Computed values

When interstitial Pt in amorphous Ta₅₀N₃₂O₁₈ (relaxed from the largest voids, mean over sites) is calculated with r2SCAN (remark: this method missed its lab check; a learned potential made the glass; other atoms move most in some hops; the glass settled further at some sites; single hops understate the barrier to diffusion), the migration barrier of the lowest-energy single hop, relative to its starting site is 1.85 eV and the solution energy at the easiest hop's saddle against bulk Pt is 2.02 eV.